DFT results

Within HSE06, MgSc2Ga (P4/mmm) is found to have a K_0 of 67 GPa.
TiW (Imma) (in the unit cell of TiV) was studied in SOGGA, where its computed bandgap energy equals 0.00 eV.
In2AsSb (P-4m2) was studied in PBEsol, where its mean distance to the closest neighbouring atom equals 2.703 Å, its unit-cell parameter a equals 4.462 Å, its c-axis length equals 6.305 Å and its average In-site bond length (4 nearest neighbors) equals 2.733 Å.
NaAg2YCl6 (R-3) was studied in PBEsol, where its frequency of the lowest Γ-point optical mode (negative values denote imaginary frequencies) equals 31.80 cm-1, its mean high-frequency relative permittivity equals 3.290, its directionally averaged long-wavelength refractive index equals 1.814 and its birefringence Δn (n_e − n_o) equals -0.199.